crystal & space group & system & method & lattice thermal conductivity within one 100 nm grain (a) [W/(m K)] & lattice thermal conductivity within one 100 nm grain (b) [W/(m K)] & lattice thermal conductivity within one 100 nm grain (c) [W/(m K)] \\
\hline
RbPSeS2 & Immm & at 300 K & r2SCAN+rVV10 & 1.0 & 0.32 & 0.50 \\